Sc2Ni6B in Fm-3m, (111) surface, 13.0 Å film | LDA | DOS within ~0.2 eV of EF 0.444 states/eV per atom
WPd4, (001) film, about 8 Å thick, with Ag for the outermost Pd | PBEsol | DOS within ~0.2 eV of EF 1.049 states/eV per atom
Ga2PdY2 in C2/m, no. 12 | BEEF-vdW | DOS within ~0.2 eV of EF 0.735 states/eV per atom
Ga2Ti2Hf in P4/mbm, no. 127, (100) surface plane, film thickness 7.2 Å | rev-vdW-DF2 | DOS within ~0.2 eV of EF 1.275 states/eV per atom
PdSr2Ba in Cmcm, no. 63 | r²SCAN | DOS within ~0.2 eV of EF 0.576 states/eV per atom
BiAg2BaAs in P4/nmm, no. 129, (100) surface plane, film thickness 9.4 Å | TM | DOS within ~0.2 eV of EF 0.379 states/eV per atom
AlGaAu2Ba in I-4m2, no. 119, (100) surface plane, film thickness 6.7 Å | HSE06 | DOS within ~0.2 eV of EF 0.424 states/eV per atom
Ni2YMgSi2 in P-3m1, no. 164, (11-20) surface plane, film thickness 4.0 Å | HSE06 | DOS within ~0.2 eV of EF 0.500 states/eV per atom
MgGa2Al2 in I4/mmm, (100) surface, 6.2 Å film | rMS-RPBEl | DOS within ~0.2 eV of EF 0.385 states/eV per atom
SnAu8 in I4/mmm, no. 139, (001) surface plane, film thickness 4.1 Å | LDA | DOS within ~0.2 eV of EF 0.399 states/eV per atom
B1 PuSb, (001) surface plane, film thickness 9.2 Å | mTASK | DOS within ~0.2 eV of EF 0.983 states/eV per atom | DOS spin polarization near EF 87.97 % | highest spin magnetic moment among all atomic sites 5.206 Bohr magnetons
RuH in Fm-3m | PBEsol | DOS within ~0.2 eV of EF 0.558 states/eV per atom | average electron speed at the Fermi level 6.132 10⁵ m/s
La2Sr in P-3m1, no. 164, (10-10) surface plane, film thickness 16.4 Å | HSE12s | DOS within ~0.2 eV of EF 1.226 states/eV per atom
AlZn2La3 in P4/mmm, no. 123 | r²SCAN | DOS within ~0.2 eV of EF 0.998 states/eV per atom
InZnPd2 in Fm-3m, no. 225, (110) surface plane, film thickness 8.9 Å | HSE06 | DOS within ~0.2 eV of EF 0.351 states/eV per atom
CuAg3 in P4/nmm, no. 129, (100) surface plane, film thickness 8.5 Å | mBEEF (remark: doubtful) | DOS within ~0.2 eV of EF 0.349 states/eV per atom
Pd2Te3 in R-3c, (10-11) surface, 11.5 Å film | HSE06 | DOS within ~0.2 eV of EF 0.397 states/eV per atom
Co2Pt6Ni in Fmmm, (010) surface, 5.6 Å film | BEEF-vdW | DOS within ~0.2 eV of EF 1.206 states/eV per atom | DOS spin polarization near EF -55.76 % | highest spin magnetic moment among all atomic sites 2.070 Bohr magnetons
MoPd8 in I4/mmm, (110) surface, 17.4 Å film | MGGAC | DOS within ~0.2 eV of EF 0.837 states/eV per atom
NiCoMnSe3 in P2_1/m, no. 11, two-dimensional (2D) nanosheet, 1L | r²SCAN (remark: doubtful) | DOS within ~0.2 eV of EF 0.459 states/eV per atom | DOS spin polarization near EF 52.60 % | highest spin magnetic moment among all atomic sites 3.798 Bohr magnetons
V in Pm-3n, no. 223 | HSE06 | DOS within ~0.2 eV of EF 0.516 states/eV per atom
SrRh2Zn, (11-20) film, about 11 Å thick (on the ordered crystal's own axes), with Ir for the outermost Rh | vdW-DF3-opt1 | DOS within ~0.2 eV of EF 0.885 states/eV per atom
Nb4V2Mo3 in P-3m1, (11-20) surface, 6.7 Å film | r²SCAN (remark: doubtful) | DOS within ~0.2 eV of EF 1.235 states/eV per atom
InAg2Ca in P6_3/mmc, no. 194, (10-10) surface plane, film thickness 12.3 Å | WC | DOS within ~0.2 eV of EF 0.484 states/eV per atom